Computed values

Task: estimate the rev-vdW-DF2 result for an arsenic dopant on a germanium site in BaRh2Ge2 in I4/mmm, no. 139 (25% As).
Answer: mean density of states in a window of roughly ±0.4 eV centred on E_F 0.450 states/eV per atom

Task: estimate the LDA result for a neutral Ag-on-Sn antisite (5-fold site) in Ba2Ag4Sn3Bi in P-4m2 (30-atom cell).
Answer: mean density of states in a window of roughly ±0.4 eV centred on E_F 0.448 states/eV per atom

Task: estimate the HSE06 result for a neutral silicon vacancy in Zr6MnSi2 in P31m, no. 157 (27-atom cell).
Answer: mean density of states in a window of roughly ±0.4 eV centred on E_F 0.820 states/eV per atom

Q: What does HSE06 give for a lead dopant on a molybdenum site (site 4 of 4) in W5Mo7 in P2/m, no. 10 (1 in 14)?
A: The mean density of states in a window of roughly ±0.4 eV centred on E_F is 0.396 states/eV per atom.

Q: What does HSE06 give for HfNbInC in P-3m1, no. 164?
A: The mean density of states in a window of roughly ±0.4 eV centred on E_F is 0.253 states/eV per atom.

Task: estimate the PBEsol result for ZrCu4Zn in F-43m, no. 216.
Answer: mean density of states in a window of roughly ±0.4 eV centred on E_F 0.364 states/eV per atom

Task: estimate the r2SCAN result for MoGe in P213, no. 198.
Answer: mean density of states in a window of roughly ±0.4 eV centred on E_F 0.662 states/eV per atom

Task: estimate the MS-PBEl result for PtNi3Ge2 in P4mm, no. 99.
Answer: mean density of states in a window of roughly ±0.4 eV centred on E_F 0.285 states/eV per atom